RuAl (space group Pm-3m), Fe on Ru's site, rich limits set by the pure elements or spontaneous vacancies, ignoring other compounds
functional: PBEsol on r2SCAN geometries
remark: not checked against measurements
solution energy (Ru-rich, Fe from bulk Fe): 0.62 eV
solution energy (Al-rich, Fe from bulk Fe): -0.63 eV

tungsten mononitride (space group Pm-3m, no. 221), substitutional ruthenium impurity at the nitrogen site, rich conditions defined by equilibrium with the elemental solids or by vacancy formation energies falling to zero, other intermetallic or compound phases disregarded
functional: optB86b-vdW on r2SCAN geometries
remark: not checked against measurements
solution energy (W-rich, Ru from bulk Ru): 1.82 eV
solution energy (N-rich, Ru from bulk Ru): 2.91 eV

tungsten monocarbide (space group P-6m2, no. 187), silicon interstitial
functional: RPBE on r2SCAN geometries
remark: not checked against measurements
solution energy (against bulk Si): 5.57 eV

nickel monoaluminide (space group Pm-3m, no. 221), substitutional silicon impurity at the nickel site
functional: optB86b-vdW on r2SCAN geometries
remark: not checked against measurements
solution energy (against bulk Si and bulk Ni): 2.09 eV

hafnium metal (space group P6_3/mmc, no. 194), N at a vacancy trap site, nitrogen uptake from NH3 with H2 evolution, at a site bordered by 5 Hf, counting the cost of creating the vacancy
functional: r²SCAN
remark: not checked against measurements; a site further from the vacancy may bind it more
solution energy (without zero-point energy): -0.27 eV
solution energy (with zero-point energy): -0.70 eV

TiSi2 (space group Fddd), B trapped at a vacancy of Ti, B next to 4 Si and 2 Ti, including the vacancy's formation, B taken from α-rhombohedral B, removed Ti referred to the pure element
functional: RPBE on rescaled r2SCAN geometries
remark: not checked against measurements
solution energy (without zero-point energy): 4.21 eV

an extra Ga atom in hydrogenated amorphous carbon (a-C:H) with 36% H, charge 0, mean over cells' lowest sites
functional: r²SCAN
remark: not checked against measurements; the glass is a bond-switching model; charge or spin leaves the guest in some cells; the glass settled further in some cells
solution energy (against bulk Ga): 2.00 eV
solution energy (against a free Ga atom): -0.84 eV

copper dialuminide (space group I4/mcm, no. 140), substitutional iron impurity at the aluminum site, rich conditions defined by equilibrium with the elemental solids or by vacancy formation energies falling to zero, other intermetallic or compound phases disregarded
functional: optB86b-vdW on r2SCAN geometries
remark: not checked against measurements
solution energy (Cu-rich, Fe from bulk Fe): 0.69 eV
solution energy (Al-rich, Fe from bulk Fe): 0.93 eV

scandium trialuminide (space group Pm-3m, no. 221), fluorine interstitial, ground-state site, F source gas: F2
functional: PBEsol on rescaled r2SCAN geometries
remark: not checked against measurements
solution energy (without zero-point energy): -1.90 eV
solution energy (with zero-point energy from r2SCAN): -1.88 eV

pentatitanium trisilicide (space group P6_3/mcm, no. 193), substitutional ruthenium impurity at the silicon site, rich conditions defined by equilibrium with the elemental solids or by vacancy formation energies falling to zero, other intermetallic or compound phases disregarded
functional: PBEsol on r2SCAN geometries
remark: not checked against measurements
solution energy (Ti-rich, Ru from bulk Ru): -0.26 eV
solution energy (Si-rich, Ru from bulk Ru): 1.97 eV

amorphous hydrogenated silicon with 10 at.% hydrogen content (simulated as H12Si108), one N2 molecule, most favorable site in one cell, center to nearest glass atom 2.61 Å before insertion, shortest contact after insertion 2.57 Å for N–H
functional: r2SCAN on r2SCAN+rVV10 geometries
remark: not checked against measurements; a learned potential made the glass; for the intact gas, which may also react with the glass
solution energy (from the free gas, negative if bound): 0.00 eV

an extra Zr atom in amorphous Ta4N5, relaxed from the largest voids, mean over sites
functional: RPBE on r2SCAN geometries
remark: not checked against measurements; a learned potential made the glass; the glass settled further at some sites
solution energy (against bulk Zr): -0.98 eV

copper interstitial in amorphous CaMgSi2O6, charge q = +1, E_F − E_VBM = E_g/2, mean of the per-cell minimum-energy sites
functional: r²SCAN
remark: not checked against measurements; a learned potential made the glass
solution energy (against bulk Cu): 1.01 eV
solution energy (against a free Cu atom): -2.89 eV

MoN (space group Pnma), interstitial W
functional: optB86b-vdW on r2SCAN geometries
remark: not checked against measurements; the perfect host can distort, which makes this less sure; it pushes an atom of Mo off its site
solution energy (against bulk W): 8.61 eV

an extra Co atom in fluorosilicate glass (SiOF) with 7% F, charge 0, mean over cells' lowest sites
functional: HSE06 on r2SCAN geometries
remark: not checked against measurements; the glass is a bond-switching model
solution energy (against a free Co atom): -0.27 eV

TaN (space group P-6m2), Ni on Ta's site
functional: optB86b-vdW on r2SCAN geometries
remark: not checked against measurements
solution energy (against bulk Ni and bulk Ta): 3.42 eV

molybdenum interstitial in amorphous W2N, relaxation started from the biggest holes in the network, averaged over sites
functional: RPBE on r2SCAN geometries
remark: not checked against measurements; a learned potential made the glass; the glass settled further at some sites
solution energy (against bulk Mo): 0.66 eV

amorphous AlN, one He atom, at one cell's lowest site, centred 2.09 Å from the nearest atom of the undisturbed glass, closest contact He to Al 2.13 Å
functional: rev-vdW-DF2 on r2SCAN+rVV10 geometries
remark: not checked against measurements; a learned potential made the glass
solution energy (from the free gas, negative if bound): 0.70 eV

Ti2N (space group P42/mnm), Pt on Ti's site
functional: PBEsol on r2SCAN geometries
remark: not checked against measurements
solution energy (against bulk Pt and bulk Ti): 2.84 eV

molybdenum interstitial in amorphous TiO2, charge q = +6, E_F − E_VBM = E_g/2, mean of the per-cell minimum-energy sites
functional: HSE06 on r2SCAN geometries
remark: not checked against measurements; a learned potential made the glass
solution energy (against a free Mo atom): -10.75 eV

dipalladium silicide (space group P-62m, no. 189), bound F–vacancy pair, with the vacancy on the Pd site,, lowest-energy V_Pd site, F neighbors: 1 Si, incl. E_f(V_Pd), μ_F from F2(g), μ_Pd from pure Pd
functional: r²SCAN
remark: not checked against measurements
solution energy (without zero-point energy): -0.65 eV
solution energy (with zero-point energy): -0.63 eV

Ru interstitial in carbon-doped oxide (SiCOH) with CH3:Si = 2:3, charge q = -1, E_F − E_VBM = E_g/2, mean of the per-cell minimum-energy sites
functional: r2SCAN+rVV10 on r2SCAN geometries
remark: not checked against measurements; the glass is a bond-switching model
solution energy (against bulk Ru): 5.99 eV
solution energy (against a free Ru atom): -0.68 eV

an extra Ga atom in amorphous Al2O3, charge 0, mean over cells' lowest sites
functional: PBEsol on r2SCAN geometries
remark: not checked against measurements; a learned potential made the glass; charge or spin leaves the guest in some cells
solution energy (against bulk Ga): 2.29 eV
solution energy (against a free Ga atom): -0.78 eV

titanium monoaluminide (space group P4/mmm, no. 123), bound C–vacancy pair, with the vacancy on the Ti site,, C neighbors: 2 Al + 3 Ti, incl. vacancy formation energy, μ(C) = μ(diamond), μ(Ti) = μ(elemental Ti)
functional: RPBE on rescaled r2SCAN geometries
remark: not checked against measurements; run without spin, though r2SCAN would give the crystal moments; a site further from the vacancy may bind it more
solution energy (without zero-point energy): 1.53 eV

amorphous SiCN:H with a hydrogen content of 21 at.% (simulation cell Si46N32C26H28), one CH4 molecule, lowest-energy interstitial site of one cell, centre 2.16 Å from the nearest pristine host atom, shortest nonbonded contact H···H 1.79 Å
functional: r2SCAN on r2SCAN+rVV10 geometries
remark: not checked against measurements; the glass is a bond-switching model; for the intact gas, which may also react with the glass
solution energy (from the free gas, negative if bound): 0.53 eV

hafnium mononitride (space group Fm-3m, no. 225), substitutional cobalt impurity at the hafnium site
functional: r²SCAN
remark: not checked against measurements
solution energy (against bulk Co and bulk Hf): 2.71 eV

an extra Rh atom in amorphous Si3N4, charge +2, Fermi level at mid-gap, mean over cells' lowest sites
functional: r²SCAN
remark: not checked against measurements; a learned potential made the glass; the guest binds to a flaw of the glass in some cells
solution energy (against bulk Rh): 3.62 eV
solution energy (against a free Rh atom): -1.79 eV

non-crystalline SiBCN with 8 atom % H (represented by Si28B24N54C8H10), one triplet O2 molecule, most favorable site in one cell, center to nearest glass atom 2.82 Å before insertion, shortest contact after insertion 2.57 Å for O–H
functional: r2SCAN on r2SCAN+rVV10 geometries
remark: not checked against measurements; the glass is a bond-switching model; the search can miss sites where the gas takes an electron or reacts
solution energy (from the free gas, negative if bound): -0.12 eV

Nb2N (space group P-31m), Si on Nb's site
functional: PBEsol on r2SCAN geometries
remark: not checked against measurements
solution energy (against bulk Si and bulk Nb): 2.51 eV

nickel monosilicide (space group Pnma, no. 62), cobalt interstitial
functional: r²SCAN
remark: not checked against measurements; it pushes an atom of Ni off its site
solution energy (against bulk Co): 0.73 eV

CoSi (space group P213), interstitial F, most stable site, F next to 2 Si and 2 Co, F taken from HF with release of H2
functional: r²SCAN
remark: not checked against measurements
solution energy (without zero-point energy): 5.69 eV
solution energy (with zero-point energy): 5.65 eV

sodium interstitial in amorphous ZrO2, charge q = +1, E_F − E_VBM = E_g/2, mean of the per-cell minimum-energy sites
functional: PBEsol on r2SCAN geometries
remark: not checked against measurements; a learned potential made the glass
solution energy (against bulk Na): -2.14 eV
solution energy (against a free Na atom): -3.29 eV